DFT results

formula & space group & functional & ΔH_f [eV per atom] & measured \\
\hline
orthorhombic dinickel germanide & - & r2SCAN meta-GGA & -0.3 & formation enthalpy = -26.3 kcal/mol (298 K) \\
Bi₅Pd₃Te & P3m1 & DFT (PBEsol) & -0.3 & - \\
BaCd2BiSb & Pnma & rev-vdW-DF2 & -0.5 & - \\
LiO₄Rb₂Ta & Cmc2₁ & r2SCANh & -2.5 & - \\
CsZnBi & P63/mmc & r2SCAN+rVV10 & -0.4 & - \\
Tm2AsS & R-3m & r2SCAN meta-GGA & -2.0 & - \\
Al₄Au₄Ba₃O₁₀Sr₃ & R3 & r2SCAN meta-GGA & -2.6 & - \\
Mg2TiH6 & P-3m1 & r2SCAN meta-GGA & -0.3 & - \\